| Crystal | Symmetry | Method | Remark | Result | experiment |
|---|---|---|---|---|---|
| ilmenite-type LiAsO3 | R-3 | hybrid DFT (HSE06) | - | high-frequency dielectric constant ε_∞ 3.25; refractive index n 1.80; Δn 0.193; reflectance R (hν < E_g) 0.082; electronic part of the polarisability (α_el) 4.86 Å³ per formula unit | - |
| Sr6HoSc(BO3)6 | R-3, rhombohedral | hybrid DFT (HSE06) | - | high-frequency dielectric constant ε_∞ 2.97; refractive index n 1.72; Δn 0.028; reflectance R (hν < E_g) 0.071; electronic part of the polarisability (α_el) 37.9 Å³ per formula unit | - |
| neodymium oxide fluoride | Pnma, orthorhombic | hybrid DFT (HSE06) | - | high-frequency dielectric constant ε_∞ 3.41; refractive index n 1.85; Δn 0.012; reflectance R (hν < E_g) 0.089; electronic part of the polarisability (α_el) 4.44 Å³ per formula unit | NdOF (phase not stated): refractive index 1.82 (at 589 nm) |
| CaCu3Cr2Sb2O12 | Pn-3, cubic | r²SCAN+U and HSE06 | - | high-frequency dielectric constant ε_∞ 4.60; ionic dielectric constant 8.29; refractive index n 2.14; Δn 0.000; reflectance R (hν < E_g) 0.133; electronic part of the polarisability (α_el) 27.0 Å³ per formula unit | - |
| magnesium hexafluoroantimonate | C2, monoclinic | r²SCAN and r²SCAN+rVV10 | - | high-frequency dielectric constant ε_∞ 2.12; ionic dielectric constant 2.31; refractive index n 1.46; Δn 0.008; reflectance R (hν < E_g) 0.035; electronic part of the polarisability (α_el) 12.3 Å³ per formula unit | - |
| ScNbNi2Sn2 | R3m, rhombohedral | DFT (r2SCAN) | - | high-frequency dielectric constant ε_∞ 20.9; ionic dielectric constant 5.78; refractive index n 4.57; Δn 0.157; reflectance R (hν < E_g) 0.411; electronic part of the polarisability (α_el) 22.7 Å³ per formula unit | - |
| CaVSiO5 | C2/c, monoclinic | r²SCAN+U and HSE06 | has imaginary modes | high-frequency dielectric constant ε_∞ 4.14; refractive index n 2.03; Δn 0.331; reflectance R (hν < E_g) 0.116; electronic part of the polarisability (α_el) 11.0 Å³ per formula unit; wavenumber of the highest-lying longitudinal polar phonon 1024 1/cm | - |
| Rb2LaNb2O7Cl | P4/mmm, tetragonal | hybrid DFT (HSE06) | - | high-frequency dielectric constant ε_∞ 3.52; refractive index n 1.87; Δn 0.126; reflectance R (hν < E_g) 0.093; electronic part of the polarisability (α_el) 24.8 Å³ per formula unit | - |